{"formula": "an isolated pair of neutral Tc and Re atoms", "case": "lowest electronic state found, classical scattering by the repulsive part of the potential, by centre-of-mass energy", "xc": "scalar-relativistic LDA", "remark": "not checked against measurements", "momentum transfer cross-section σmt at a collision energy of 100 eV [Å²]": 4.63, "momentum transfer cross-section σmt at a collision energy of 300 eV [Å²]": 3.21, "momentum transfer cross-section σmt at a collision energy of 1000 eV [Å²]": 1.93, "momentum transfer cross-section σmt at a collision energy of 3000 eV [Å²]": 1.09}